Q: What does HSE06 give for rhombohedral Na2UO3(TeO3) in R3?
A: The calculated smallest direct gap is 2.44 eV, the calculated Eg^SOC is 2.18 eV and the calculated direct band gap with SOC is 2.29 eV.